First-principles data

| compound | space group | system | method | remark | result |
|---|---|---|---|---|---|
| Ti₂N₂O | Cc, No. 9 | - | LDA | doubtful | average electron effective mass 1.42 m_0 |
| InGa2PAs2 | P3m1 | (11-20) surface, 4.1 Å film | r2SCAN | - | VBM depth below vacuum 5.55 eV |